Within r2SCAN, ZnAg6Al (P-6m2) (with the lattice vectors of MgAg6Al) is found to have a phonon resistivity ρph perpendicular to c at T = 300 K of 9.430 μΩ cm, a phonon-induced electrical resistivity in the c direction at 300 K of 6.409 μΩ cm, an electron-phonon coupling constant λ of 0.374 and an electronic MFP λe (T = 300 K) of 14.64 nm. Within r2SCAN, Ti2RhPtGa2 (P-6m2) is found to have a phonon resistivity ρph perpendicular to c at T = 300 K of 42.88 μΩ cm, a phonon-induced electrical resistivity in the c direction at 300 K of 20.18 μΩ cm, an electron-phonon coupling constant λ of 0.731 and an electronic MFP λe (T = 300 K) of 3.991 nm. YAlSi (P4/nmm) was studied in PBEsol, where its phonon resistivity ρph perpendicular to c at T = 300 K equals 38.71 μΩ cm, its phonon-induced electrical resistivity in the c direction at 300 K equals 34.80 μΩ cm, its electron-phonon coupling constant λ equals 0.471 and its electronic MFP λe (T = 300 K) equals 4.791 nm. ScZr4 (I4/m) was studied in r2SCAN (remark: doubtful), where its phonon resistivity ρph perpendicular to c at T = 300 K equals 83.28 μΩ cm, its phonon-induced electrical resistivity in the c direction at 300 K equals 79.46 μΩ cm, its electron-phonon coupling constant λ equals 1.354 and its electronic MFP λe (T = 300 K) equals 1.352 nm. Within r2SCAN, Sr2CaAg3 (P4/mmm) is found to have a phonon resistivity ρph perpendicular to c at T = 300 K of 17.44 μΩ cm, a phonon-induced electrical resistivity in the c direction at 300 K of 21.10 μΩ cm, an electron-phonon coupling constant λ of 0.441 and an electronic MFP λe (T = 300 K) of 7.604 nm. Sc2RuPd (P4/mmm) (on the lattice of Sc2RuNi) was studied in PBEsol, where its phonon resistivity ρph perpendicular to c at T = 300 K equals 6.491 μΩ cm, its phonon-induced electrical resistivity in the c direction at 300 K equals 3.716 μΩ cm, its electron-phonon coupling constant λ equals 0.087 and its electronic MFP λe (T = 300 K) equals 36.87 nm. Within r2SCAN, Cu6InSb (P-6m2) is found to have a phonon resistivity ρph perpendicular to c at T = 300 K of 11.79 μΩ cm, a phonon-induced electrical resistivity in the c direction at 300 K of 9.592 μΩ cm, an electron-phonon coupling constant λ of 0.363 and an electronic MFP λe (T = 300 K) of 10.69 nm. Within r2SCAN, Y3ZnAl2 (P4/mmm) is found to have a phonon resistivity ρph perpendicular to c at T = 300 K of 28.79 μΩ cm, a phonon-induced electrical resistivity in the c direction at 300 K of 38.08 μΩ cm, an electron-phonon coupling constant λ of 0.254 and an electronic MFP λe (T = 300 K) of 8.081 nm. Sc3HfSn2C2 (P3m1) was studied in r2SCAN, where its phonon resistivity ρph perpendicular to c at T = 300 K equals 16.40 μΩ cm, its phonon-induced electrical resistivity in the c direction at 300 K equals 368.4 μΩ cm, its electron-phonon coupling constant λ equals 0.334 and its electronic MFP λe (T = 300 K) equals 8.332 nm. Zr3ZnPtNiAl3 (P-6) was studied in PBEsol (remark: doubtful), where its phonon resistivity ρph perpendicular to c at T = 300 K equals 539.5 μΩ cm, its phonon-induced electrical resistivity in the c direction at 300 K equals 89.56 μΩ cm, its electron-phonon coupling constant λ equals 0.495 and its electronic MFP λe (T = 300 K) equals 2.220 nm. Within r2SCAN, Sc6Sn2C (P-3m1) (with the lattice vectors of Sc6Sn2O) is found to have a phonon resistivity ρph perpendicular to c at T = 300 K of 60.67 μΩ cm, a phonon-induced electrical resistivity in the c direction at 300 K of 86.49 μΩ cm, an electron-phonon coupling constant λ of 0.423 and an electronic MFP λe (T = 300 K) of 2.492 nm. Within r2SCAN, Ta2W2CN3 (P3m1) is found to have a phonon resistivity ρph perpendicular to c at T = 300 K of 48.83 μΩ cm, a phonon-induced electrical resistivity in the c direction at 300 K of 113.4 μΩ cm, an electron-phonon coupling constant λ of 0.642 and an electronic MFP λe (T = 300 K) of 4.410 nm. Within r2SCAN, Sc3N (P6_3/mcm) is found to have a phonon resistivity ρph perpendicular to c at T = 300 K of 63.28 μΩ cm, a phonon-induced electrical resistivity in the c direction at 300 K of 31.44 μΩ cm, an electron-phonon coupling constant λ of 0.381 and an electronic MFP λe (T = 300 K) of 2.857 nm. Within r2SCAN, TaAu5 (P-62m) is found to have a phonon resistivity ρph perpendicular to c at T = 300 K of 14.50 μΩ cm, a phonon-induced electrical resistivity in the c direction at 300 K of 19.15 μΩ cm, an electron-phonon coupling constant λ of 0.254 and an electronic MFP λe (T = 300 K) of 11.86 nm. Within PBEsol, Zr6CN5 (R32) (with the lattice vectors of Nb6CN5) is found to have a phonon resistivity ρph perpendicular to c at T = 300 K of 43.88 μΩ cm, a phonon-induced electrical resistivity in the c direction at 300 K of 28.04 μΩ cm, an electron-phonon coupling constant λ of 0.675 and an electronic MFP λe (T = 300 K) of 3.026 nm. Within r2SCAN, BaCaZn (P4/nmm) is found to have a phonon resistivity ρph perpendicular to c at T = 300 K of 48.26 μΩ cm, a phonon-induced electrical resistivity in the c direction at 300 K of 64.74 μΩ cm, an electron-phonon coupling constant λ of 0.476 and an electronic MFP λe (T = 300 K) of 4.252 nm. TaAg (P4/mmm) was studied in PBEsol, where its phonon resistivity ρph perpendicular to c at T = 300 K equals 13.16 μΩ cm, its phonon-induced electrical resistivity in the c direction at 300 K equals 30.18 μΩ cm, its electron-phonon coupling constant λ equals 0.784 and its electronic MFP λe (T = 300 K) equals 4.456 nm. Within PBEsol, SrCaSi4 (P-3m1) is found to have a phonon resistivity ρph perpendicular to c at T = 300 K of 18.64 μΩ cm, a phonon-induced electrical resistivity in the c direction at 300 K of 34.71 μΩ cm, an electron-phonon coupling constant λ of 0.229 and an electronic MFP λe (T = 300 K) of 14.69 nm. WTa2Mo6 (P-31m) was studied in r2SCAN, where its phonon resistivity ρph perpendicular to c at T = 300 K equals 6.041 μΩ cm, its phonon-induced electrical resistivity in the c direction at 300 K equals 5.091 μΩ cm, its electron-phonon coupling constant λ equals 0.264 and its electronic MFP λe (T = 300 K) equals 16.70 nm. VSn (I4/mmm) was studied in r2SCAN, where its phonon resistivity ρph perpendicular to c at T = 300 K equals 40.35 μΩ cm, its phonon-induced electrical resistivity in the c direction at 300 K equals 292.4 μΩ cm, its electron-phonon coupling constant λ equals 0.567 and its electronic MFP λe (T = 300 K) equals 2.826 nm. Within r2SCAN, CaPdAlSi2 (I-4m2) is found to have a phonon resistivity ρph perpendicular to c at T = 300 K of 13.24 μΩ cm, a phonon-induced electrical resistivity in the c direction at 300 K of 16.99 μΩ cm, an electron-phonon coupling constant λ of 0.275 and an electronic MFP λe (T = 300 K) of 14.91 nm. Y2NiZnC (P4/mmm) was studied in r2SCAN, where its phonon resistivity ρph perpendicular to c at T = 300 K equals 42.74 μΩ cm, its phonon-induced electrical resistivity in the c direction at 300 K equals 25.61 μΩ cm, its electron-phonon coupling constant λ equals 0.468 and its electronic MFP λe (T = 300 K) equals 3.933 nm. Within PBEsol, Ti4AlN2S (P-6m2) (with the lattice vectors of Ti4AlC2S) is found to have a phonon resistivity ρph perpendicular to c at T = 300 K of 26.78 μΩ cm, a phonon-induced electrical resistivity in the c direction at 300 K of 59.14 μΩ cm, an electron-phonon coupling constant λ of 0.432 and an electronic MFP λe (T = 300 K) of 4.679 nm. Within r2SCAN, Hf2Nb2N3 (I4/mmm) is found to have a phonon resistivity ρph perpendicular to c at T = 300 K of 27.47 μΩ cm, a phonon-induced electrical resistivity in the c direction at 300 K of 27.06 μΩ cm, an electron-phonon coupling constant λ of 0.607 and an electronic MFP λe (T = 300 K) of 4.787 nm. Within r2SCAN, YPdGe2 (R-3m) is found to have a phonon resistivity ρph perpendicular to c at T = 300 K of 22.67 μΩ cm, a phonon-induced electrical resistivity in the c direction at 300 K of 23.23 μΩ cm, an electron-phonon coupling constant λ of 0.353 and an electronic MFP λe (T = 300 K) of 9.262 nm. Within r2SCAN, SrCaAg2 (P4/mmm) is found to have a phonon resistivity ρph perpendicular to c at T = 300 K of 14.57 μΩ cm, a phonon-induced electrical resistivity in the c direction at 300 K of 15.00 μΩ cm, an electron-phonon coupling constant λ of 0.408 and an electronic MFP λe (T = 300 K) of 8.655 nm. Sc3MoSn2N2 (P3m1) was studied in r2SCAN, where its phonon resistivity ρph perpendicular to c at T = 300 K equals 24.23 μΩ cm, its phonon-induced electrical resistivity in the c direction at 300 K equals 197.8 μΩ cm, its electron-phonon coupling constant λ equals 0.478 and its electronic MFP λe (T = 300 K) equals 6.812 nm. Within r2SCAN, RuIr (P-6m2) is found to have a phonon resistivity ρph perpendicular to c at T = 300 K of 8.923 μΩ cm, a phonon-induced electrical resistivity in the c direction at 300 K of 8.282 μΩ cm, an electron-phonon coupling constant λ of 0.473 and an electronic MFP λe (T = 300 K) of 6.520 nm. Within PBEsol, Ti3VC2Si2 (P3m1) (with the lattice vectors of Ti3VC2Ge2) is found to have a phonon resistivity ρph perpendicular to c at T = 300 K of 28.74 μΩ cm, a phonon-induced electrical resistivity in the c direction at 300 K of 42.20 μΩ cm and an electronic MFP λe (T = 300 K) of 4.683 nm. Within r2SCAN, CaSc2Au3 (P4/mmm) is found to have a phonon resistivity ρph perpendicular to c at T = 300 K of 18.29 μΩ cm, a phonon-induced electrical resistivity in the c direction at 300 K of 44.91 μΩ cm, an electron-phonon coupling constant λ of 0.454 and an electronic MFP λe (T = 300 K) of 5.948 nm. Within PBEsol, CoAuIn3 (P3m1) (at 3 GPa) is found to have a phonon resistivity ρph perpendicular to c at T = 300 K of 8.498 μΩ cm, a phonon-induced electrical resistivity in the c direction at 300 K of 17.41 μΩ cm, an electron-phonon coupling constant λ of 0.145 and an electronic MFP λe (T = 300 K) of 19.10 nm. Within r2SCAN, Ag2Ni3In (R-3m) (remark: doubtful) is found to have a phonon resistivity ρph perpendicular to c at T = 300 K of 22.34 μΩ cm.